Relaxed structures from a DFT study of CO adsorbed on α-cristobalite SiO2(101) with 4.9 Cl per nm²

They can include metastable forms and reference structures, such as a clean host or a free molecule. Learned potentials proposed many of the starting structures, and made any amorphous part.

A slab (CCl8H8O57Si32), relaxed in r2SCAN+rVV10 with the first 40 atoms held:
106
Lattice="12.8567 0 0 -2.0524 12.6918 0 0 0 26" pbc="T T F"
H 7.08 2.814 5
H 3.353 5.987 5
H -0.375 9.16 5
H 8.755 12.333 5
H 1.73 0.184 5.474
H 10.859 3.357 5.474
H 7.132 6.53 5.474
H 3.405 9.703 5.474
O 5.86 1.102 6.332
O 2.133 4.275 6.332
O 11.262 7.448 6.332
O 7.535 10.621 6.332
Si 6.589 2.542 6.355
Si 2.862 5.715 6.355
Si -0.866 8.888 6.355
Si 8.264 12.061 6.355
Si 2.254 0.294 6.843
O 9.267 0.518 6.773
Si 11.383 3.467 6.843
O 5.539 3.691 6.773
Si 7.656 6.64 6.843
O 1.812 6.864 6.773
Si 3.929 9.813 6.843
O 10.941 10.037 6.773
O 0 2.816 6.898
O 9.129 5.989 6.898
O 5.402 9.162 6.898
O 1.675 12.335 6.898
Si 5.232 0.017 7.345
O 2.383 1.84 7.29
Si 1.505 3.19 7.345
O 11.512 5.013 7.29
Si 10.634 6.363 7.345
O 7.785 8.186 7.29
Si 6.907 9.536 7.345
O 4.058 11.358 7.29
O 7.806 2.577 7.414
O 4.078 5.75 7.414
O 0.351 8.923 7.414
O 9.48 12.096 7.414
Si 9.104 1.718 7.842
Si 5.376 4.891 7.842
Si 1.649 8.065 7.843
Si 10.778 11.237 7.843
O 10.407 2.674 7.866
O 6.679 5.847 7.865
O 2.953 9.019 7.865
O -0.775 12.193 7.865
O 5.266 0.65 8.834
O 1.539 3.818 8.834
O 10.667 6.991 8.835
O 6.94 10.163 8.835
O 8.905 1.111 9.322
O 5.178 4.284 9.322
O 1.449 7.465 9.326
O 10.585 10.63 9.325
Si 4.772 0.377 10.345
Si 1.044 3.556 10.347
Si 6.45 9.903 10.35
O 0.312 2.119 10.388
O 9.44 5.297 10.391
Si 10.178 6.731 10.35
O 5.729 8.461 10.395
O 2 11.623 10.363
O 11.046 0.609 10.791
Si 9.572 1.271 10.785
O 3.723 1.519 10.793
O 7.321 3.781 10.789
Si 5.845 4.437 10.785
O 0 4.705 10.78
O 3.597 6.963 10.782
Si 2.119 7.613 10.79
O 9.14 7.888 10.786
O -0.133 10.135 10.804
Si -1.607 10.792 10.79
O 5.406 11.053 10.784
O 9.723 2.827 11.187
O 5.992 5.992 11.195
O 2.26 9.166 11.212
O -1.458 12.349 11.189
Si 12.53 0.971 11.316
Si 8.804 4.143 11.316
Si 5.079 7.313 11.317
Si 1.356 10.493 11.314
O 6.02 0.441 11.368
O 2.298 3.618 11.362
O 11.43 6.79 11.365
O 7.703 9.975 11.365
O 8.621 0.511 11.838
Si 3.575 2.75 11.833
O 4.899 3.668 11.835
Si -0.148 5.926 11.833
O 1.184 6.829 11.839
Si 8.981 9.109 11.833
O 10.296 10.038 11.845
Si 5.252 12.275 11.833
Cl 12.457 1.57 13.245
Cl 8.73 4.743 13.245
Cl 5 7.915 13.246
Cl 1.32 11.165 13.223
Cl 3.296 2.09 13.716
Cl -0.423 5.216 13.701
Cl 8.696 8.426 13.708
Cl 4.989 11.594 13.712
C -0.619 8.575 14.154
O -0.78 8.8 15.246

A slab (CCl8H8O57Si32), relaxed in r2SCAN+rVV10 with the first 40 atoms held:
106
Lattice="12.8567 0 0 -2.0524 12.6918 0 0 0 26" pbc="T T F"
H 7.08 2.814 5
H 3.353 5.987 5
H -0.375 9.16 5
H 8.755 12.333 5
H 1.73 0.184 5.474
H 10.859 3.357 5.474
H 7.132 6.53 5.474
H 3.405 9.703 5.474
O 5.86 1.102 6.332
O 2.133 4.275 6.332
O 11.262 7.448 6.332
O 7.535 10.621 6.332
Si 6.589 2.542 6.355
Si 2.862 5.715 6.355
Si -0.866 8.888 6.355
Si 8.264 12.061 6.355
Si 2.254 0.294 6.843
O 9.267 0.518 6.773
Si 11.383 3.467 6.843
O 5.539 3.691 6.773
Si 7.656 6.64 6.843
O 1.812 6.864 6.773
Si 3.929 9.813 6.843
O 10.941 10.037 6.773
O 0 2.816 6.898
O 9.129 5.989 6.898
O 5.402 9.162 6.898
O 1.675 12.335 6.898
Si 5.232 0.017 7.345
O 2.383 1.84 7.29
Si 1.505 3.19 7.345
O 11.512 5.013 7.29
Si 10.634 6.363 7.345
O 7.785 8.186 7.29
Si 6.907 9.536 7.345
O 4.058 11.358 7.29
O 7.806 2.577 7.414
O 4.078 5.75 7.414
O 0.351 8.923 7.414
O 9.48 12.096 7.414
Si 9.104 1.718 7.843
Si 5.376 4.892 7.842
Si 1.649 8.064 7.842
Si 10.778 11.238 7.843
O 10.407 2.674 7.866
O 6.679 5.847 7.865
O 2.952 9.02 7.865
O -0.775 12.193 7.865
O 5.265 0.645 8.835
O 1.539 3.824 8.833
O 10.667 6.991 8.834
O 6.94 10.164 8.835
O 8.91 1.111 9.325
O 5.177 4.285 9.322
O 1.45 7.457 9.322
O 10.578 10.639 9.326
Si 4.774 0.386 10.349
Si 1.045 3.553 10.345
Si 10.174 6.732 10.347
Si 6.45 9.905 10.35
O 0.324 2.108 10.364
O 9.442 5.294 10.389
O 5.713 8.47 10.39
O 1.999 11.636 10.393
O 11.049 0.618 10.804
Si 9.575 1.274 10.79
O 3.73 1.536 10.784
O 7.319 3.784 10.789
Si 5.845 4.445 10.785
O -0.003 4.696 10.791
O 3.593 6.956 10.789
Si 2.117 7.613 10.785
O 9.13 7.882 10.778
O -0.132 10.136 10.784
Si -1.61 10.788 10.791
O 5.411 11.061 10.784
O 9.722 2.83 11.19
O 5.995 6.001 11.188
O 2.264 9.168 11.193
O -1.467 12.341 11.211
Si 12.537 0.976 11.314
Si 8.802 4.145 11.317
Si 5.076 7.317 11.315
Si 1.351 10.488 11.317
O 6.027 0.457 11.364
O 2.294 3.618 11.366
O 11.428 6.794 11.362
O 7.701 9.964 11.366
O 8.621 0.519 11.845
Si 3.577 2.758 11.833
O 4.895 3.684 11.838
Si -0.153 5.926 11.832
O 1.171 6.844 11.836
Si 8.98 9.101 11.833
O 10.311 10.007 11.839
Si 5.253 12.283 11.831
Cl 12.501 1.646 13.224
Cl 8.727 4.743 13.246
Cl 5.003 7.92 13.245
Cl 1.274 11.091 13.245
Cl 3.311 2.077 13.711
Cl -0.433 5.264 13.715
Cl 8.706 8.388 13.7
Cl 4.967 11.6 13.707
C 8.506 11.756 14.162
O 8.332 11.993 15.249

A slab (CCl8H8O57Si32), relaxed in r2SCAN+rVV10 with the first 40 atoms held:
106
Lattice="12.8567 0 0 -2.0524 12.6918 0 0 0 26" pbc="T T F"
H 7.08 2.814 5
H 3.353 5.987 5
H -0.375 9.16 5
H 8.755 12.333 5
H 1.73 0.184 5.474
H 10.859 3.357 5.474
H 7.132 6.53 5.474
H 3.405 9.703 5.474
O 5.86 1.102 6.332
O 2.133 4.275 6.332
O 11.262 7.448 6.332
O 7.535 10.621 6.332
Si 6.589 2.542 6.355
Si 2.862 5.715 6.355
Si -0.866 8.888 6.355
Si 8.264 12.061 6.355
Si 2.254 0.294 6.843
O 9.267 0.518 6.773
Si 11.383 3.467 6.843
O 5.539 3.691 6.773
Si 7.656 6.64 6.843
O 1.812 6.864 6.773
Si 3.929 9.813 6.843
O 10.941 10.037 6.773
O 0 2.816 6.898
O 9.129 5.989 6.898
O 5.402 9.162 6.898
O 1.675 12.335 6.898
Si 5.232 0.017 7.345
O 2.383 1.84 7.29
Si 1.505 3.19 7.345
O 11.512 5.013 7.29
Si 10.634 6.363 7.345
O 7.785 8.186 7.29
Si 6.907 9.536 7.345
O 4.058 11.358 7.29
O 7.806 2.577 7.414
O 4.078 5.75 7.414
O 0.351 8.923 7.414
O 9.48 12.096 7.414
Si 9.104 1.719 7.844
Si 5.376 4.891 7.842
Si 1.649 8.064 7.842
Si 10.778 11.237 7.842
O 10.408 2.674 7.866
O 6.679 5.847 7.865
O 2.953 9.02 7.865
O -0.775 12.193 7.865
O 5.265 0.644 8.836
O 1.538 3.816 8.836
O 10.668 7 8.832
O 6.945 10.162 8.834
O 8.905 1.123 9.33
O 5.179 4.283 9.322
O 1.449 7.458 9.322
O 10.578 10.63 9.321
Si 10.173 6.729 10.343
Si 6.447 9.905 10.346
Si 4.772 0.389 10.351
O 0.318 2.12 10.396
Si 1.047 3.559 10.351
O 9.453 5.283 10.357
O 5.711 8.471 10.393
O 1.988 11.643 10.395
O 11.045 0.621 10.796
Si 9.569 1.276 10.796
O 3.733 1.544 10.782
O 7.32 3.79 10.796
Si 5.845 4.447 10.786
O 0.003 4.711 10.781
O 3.589 6.958 10.791
Si 2.115 7.619 10.786
O 9.124 7.871 10.791
O -0.135 10.132 10.786
Si -1.611 10.787 10.784
O 5.407 11.064 10.764
O 9.71 2.828 11.22
O 5.994 6.004 11.182
O 2.265 9.175 11.189
O -1.467 12.343 11.192
Si 12.531 0.971 11.323
Si 8.805 4.157 11.31
Si 5.073 7.317 11.317
Si 1.347 10.491 11.318
O 6.024 0.453 11.368
O 2.298 3.629 11.367
O 11.421 6.792 11.364
O 7.698 9.969 11.364
O 8.623 0.502 11.846
Si 3.578 2.763 11.835
O 4.896 3.689 11.842
Si -0.153 5.931 11.832
O 1.165 6.859 11.839
Si 8.976 9.101 11.833
O 10.299 10.018 11.835
Si 5.249 12.273 11.826
Cl 8.749 4.837 13.214
Cl 5.003 7.908 13.248
Cl 1.268 11.09 13.247
Cl 12.46 1.57 13.252
Cl 3.302 2.078 13.709
Cl -0.424 5.248 13.708
Cl 8.697 8.44 13.716
Cl 4.97 11.547 13.687
C 8.244 1.862 14.741
O 9.272 1.625 15.136
